FeLiS₂ in #12 was studied in rSCAN, where its net moment equals 0.0 μB per atom.
Within TPSS, IrRhCo2 in Cm (+2% uniaxial strain along [010], other dimensions held) is found to have a net moment of 0.8 μB per atom.
BiFeO3 in R3m was studied in GGA-PBE, where its net moment equals 0.6 μB per atom. Measurements on BiFeO3 (perovskite) find a saturation moment per atom of 0.01 μB (in a saturating field, 5 K, weak ferromagnetism of canted antiferromagnet, epitaxial film, SQUID magnetometry).
Ni₃Pd₃FeMn in #47 (+1.6% uniaxial strain along [010]) was studied in r²SCAN, where its net moment equals 1.3 μB per atom.